DFT results

Calculations on a surface Hf atom (bonded to 6 O, and to S of the adsorbate; 1.6 Å below the adsorbate-free surface's top heavy atom) beside reacted COS (turned into CHO2S (with OH from the slab, on Hf)) on hydroxylated monoclinic HfO2(-111), with 2.3 terminal OH and 2.3 bridging OH per nm² (coverage 0.76 per nm²) with HSE06 ΔSCF on r2SCAN+rVV10 geometries (remark: its lab check passed, but had no case like this; its calibration, in a metal, may not carry over; other products may be lower; less sure for a transition metal in a compound) yield a Hf 4f7/2 core-level binding energy (CLBE, from the surface's pre-adsorption vacuum level, aligned to one measured peak) of 21.50 eV. With optB86b-vdW on r2SCAN geometries, we obtain for Co impurity in titanium disilicide (Cmcm, orthorhombic) (rich limits from the elemental reference phases or the onset of spontaneous vacancy formation, neglecting secondary compound phases) (remark: the same calculation in r2SCAN missed its lab check) a Q (V_Si mechanism, equilibrium, Ti-rich, from the most stable site) of 1.37 eV and an equilibrium activation energy Q for diffusion via Si vacancies in the Si-rich limit, measured from its lowest-energy site of 2.38 eV. With r2SCAN+rVV10, we obtain for a free-standing (001) slab of polar orthorhombic (Pca21) ZrO₂ with 3 cation layers (polar c axis, bare surfaces) (remark: not checked against measurements; it may have no barrier to the lower form; only metastable; the k-mesh can miss a band edge) an ionization potential of the positively poled surface of 5.03 eV, an ionization potential (IP) of the negative polar face of 7.28 eV, a χ (P⁺ surface) of 2.30 eV, an EA (negative polar face) of 4.55 eV and a calculated energy band gap (counting any surface states) of 2.73 eV. With optB88-vdW//rev-vdW-DF2, we obtain for the reaction ScCp2Cl* → Sc(cyclo[CCHCHCHCH])CpCl* + H* on Al/Sc-terminated Al3Sc(111) precovered with 10.3 H per nm² (lateral cell area: 2.03 nm²) (remark: the same calculation in rev-vdW-DF2 missed its lab check on clean surfaces' barriers) an activation energy from the adsorbed reactant of 1.26 eV and a ΔETS relative to the clean surface (gas-phase reference for both) of 0.73 eV. With optB88-vdW//rev-vdW-DF2, we obtain for the reaction Mo(CH2CHCH2)Cp(CO)2* + O* → Mo(CH2CHCH)Cp(CO)2* + OH* on Mo(110) precovered with 4.6 O per nm² (lateral cell area: 1.75 nm²) (remark: the same calculation in rev-vdW-DF2 missed its lab check on clean surfaces' barriers; the clean surface's cell may differ in width; it binds differently on the clean surface) a ΔETS relative to the clean surface (gas-phase reference for both) of 0.54 eV. Calculations on a calcium-for-titanium substitution (Ca_Ti) in tetragonal perovskite barium metatitanate with r2SCAN with HSE06 band edges + a polaron self-interaction correction (remark: the perfect host is probably unstable at 0 K; a charge may not be stable) yield a zero-phonon line for electron capture in charge state -1 of 2.85 eV, a reorganisation energy λ for electron capture by a centre of charge -1 of 0.93 eV, a mean phonon energy Eph for capture of an electron by the -1 charge state of 57 meV, a HR factor S, lower limit (e⁻ capture, charge state -1) of 16.3, a classical electron capture barrier ΔEb (initial charge -1) of 0.99 eV and an emission bandwidth at room temperature for electron capture by a center of charge -1 of 0.61 eV. With r2SCAN+rVV10, we obtain for monoclinic (P21/c) ZrO2 with La on 6.25% of the cation sites and compensating vacancies on 1.56% of the O sites (clamped to the polar phase's (111) plane at 0% biaxial strain, in its own lowest orientation, one quasi-random Zr30La2O63 cell) (remark: not checked against measurements; the monoclinic phase is strongly distorted) a total energy relative to the ferroelectric orthorhombic (Pca2_1) film of 59.4 meV per formula unit. Calculations on an ordered monolayer of the amine C4H11N (R-NH2 → RNH2*, R = butyl) on unfunctionalized TiC(100) with BEEF-vdW on rev-vdW-DF2 geometries (remark: this kind of calculation missed its lab check) yield a surface coverage that minimizes the energy per molecule (out of 3.57, 4.29 and 5.36) of 3.57 molecules/nm². With DD-RSH-CAM, we obtain for a carbon-for-oxygen substitution (C_O) in α-niobium(IV) oxide (I4₁/a, tetragonal) (16f Wyckoff site, 3 Nb neighbours, mean distance 2.04 Å) (remark: a lower state may be missing; a charge may not be stable) a (0/-) thermodynamic transition level above the valence band edge of 0.98 eV, a (0/-) thermodynamic transition level below the conduction band edge of 0.55 eV, a (-/2-) thermodynamic transition level above the valence band edge of 1.05 eV and a (-/2-) thermodynamic transition level below the conduction band edge of 0.48 eV. With r2SCAN molecular dynamics, we obtain for a knocked-on aluminum atom in aluminium arsenide (F4̄3m, cubic) (T = 0 K, N = 144 atoms, CN = 4 (As), PKA direction [-1 1 0.2], 43° off the PKA→As bond vector, impact parameter b = 0.6 Å to Al 4.0 Å ahead) (remark: not checked against measurements) a threshold displacement energy for any permanent damage of 10.4 eV and an Ed (Frenkel defect, not necessarily of the primary knock-on atom) of 10.4 eV. Calculations on a knocked-on aluminum atom in aluminium antimonide (F4̄3m, cubic) (single 18.8 eV recoil along [-1 -0.72 0.65] in a 144-atom cell at 0 K, 4-fold Sb coordination, launched 11° from the vector to a bonded neighbour, initial line of flight passing 0.5 Å from the Sb atom 2.6 Å ahead) with r2SCAN molecular dynamics yield a kinetic energy of the primary knock-on atom at 3.91 fs of 17.54 eV, a kinetic energy of the primary knock-on atom at 4.91 fs of 16.62 eV, a kinetic energy of the primary knock-on atom at 7.02 fs of 13.52 eV, a kinetic energy of the primary knock-on atom at 10.88 fs of 4.96 eV, a kinetic energy of the primary knock-on atom at 16.12 fs of 3.03 eV and a kinetic energy of the primary knock-on atom at 24.43 fs of 8.33 eV. With DFT-r2SCAN, we obtain for a Zn atom (bonded to 5 O; 3.87 Å from the defect) at an O vacancy (charge +2; the missing O was bonded to 1 In, 1 Ga and 2 Zn; nearest metals Zn at 1.9 Å, Ga at 2.0 Å, Zn at 2.4 Å, In at 2.5 Å and Ga at 3.2 Å) in amorphous InGaZnO4 (remark: not checked against measurements; a learned potential made the glass; without the cell's charged background, about 0.2 eV higher per unit of positive charge; with the core hole its sign may differ) an initial-state chemical shift of the Zn 1s binding energy from its mean in the defect-free film of 0.00 eV and a Zn 1s BE shift (initial state only, same atom, defective minus pristine) of -0.01 eV. With DFT-r2SCAN, we obtain for diffusion of interstitial chlorine in tungsten hemicarbide (P3̄1m, trigonal) (remark: not checked against measurements; reaching this path from the most stable site may cost more; by separate channels that join only at a higher energy) an energy barrier to diffusion parallel to the (001) plane uncorrected for zero-point vibrations of 1.25 eV and an Em in the (001) plane (incl. ZPE) of 1.24 eV. Calculations on an O atom (bonded to 1 In and 2 Ga; 2.63 Å from the defect) at interstitial H (charge -1; as a hydroxyl; nearest metals Ga at 2.6 Å, Ga at 2.6 Å, In at 2.6 Å, Ga at 2.6 Å and In at 2.7 Å) in amorphous In-Ga-Zn oxide (In:Ga:Zn = 3:2:1) with HSE06 on r2SCAN geometries (remark: such values missed their lab check; a learned potential made the glass; it may ionize in a larger cell; metals trap two of the electrons, and in HSE06 such forms are almost never as stable as charge +1) yield a ¹⁷O quadrupolar coupling constant C_Q of 5.54 MHz. With PBE0-D3(BJ)//ωB97X-D3(BJ), we obtain for the gas-phase addition VOCl3 + Si2H6 → V(SiH3O)(SiH3)Cl3 (remark: not checked against measurements) an enthalpy barrier at 298 K with respect to the free reactants on the singlet potential energy surface of 106.7 kJ mol⁻¹. With r2SCAN ΔSCF on r2SCAN+rVV10 geometries, we obtain for a C atom (in C5H7CuO2; bonded to O and 2 C; one of 2 alike) of the adsorbed product of the step Cu(acac)2 → Cu(acac)* + acac* on pristine Al(111) (adsorption density 0.91 nm⁻²) (remark: its lab check passed, but had no case like this; the product may have lower forms; a charge-transfer final state, so the main line may lie higher) a C 1s binding energy (referenced to the Fermi level, calibrated to one measured line) of 286.03 eV.